First-principles data

Within DFT-HSE06, Pt on Si's site in alpha-quartz SiO2 (space group P3221) (charge 0, spin 1, about C2 symmetry, nucleus: Pt with 4 O at 1.87 to 1.89 Å, part of the defect and with the most spin) (remark: transition-metal guests' couplings missed their lab check; much of the isotropic part may be the PAW potential's error; the orbital term is left out, and may be large) is found to have a principal ¹⁹⁵Pt hyperfine value (smallest in size) of -506 MHz, a principal ¹⁹⁵Pt hyperfine value (middle in size) of -694 MHz, a principal ¹⁹⁵Pt hyperfine value (largest in size) of -741 MHz and a core-polarization part of the isotropic ¹⁹⁵Pt hyperfine coupling of -1013 MHz.
Pt on Si's site in β-Si3N4 (space group P63/m) (charge +1, spin 1/2, about Cs symmetry, nucleus: Pt with 4 N at 1.84 to 2.00 Å, part of the defect and with the most spin) was studied in DFT-HSE06 (remark: transition-metal guests' couplings missed their lab check; much of the isotropic part may be the PAW potential's error; the orbital term is left out, and may be large), where its principal ¹⁹⁵Pt hyperfine value (smallest in size) equals -341 MHz, its principal ¹⁹⁵Pt hyperfine value (middle in size) equals -798 MHz, its principal ¹⁹⁵Pt hyperfine value (largest in size) equals -1158 MHz and its core-polarization part of the isotropic ¹⁹⁵Pt hyperfine coupling equals -670 MHz.
Within DFT-HSE06, interstitial Pt in diamond cubic Si (space group Fd-3m) (charge +1, spin 1/2, about C2h symmetry, nucleus: Pt with 6 Si at 2.38 to 2.43 Å, part of the defect, 2.38 Å from the atom with the most spin) (remark: transition-metal guests' couplings missed their lab check; probably depends on the cell's size; much of the isotropic part may be the PAW potential's error; the orbital term is left out, and may be large) is found to have a principal ¹⁹⁵Pt hyperfine value (smallest in size) of -313 MHz, a principal ¹⁹⁵Pt hyperfine value (middle in size) of -317 MHz, a principal ¹⁹⁵Pt hyperfine value (largest in size) of -411 MHz and a core-polarization part of the isotropic ¹⁹⁵Pt hyperfine coupling of -184 MHz.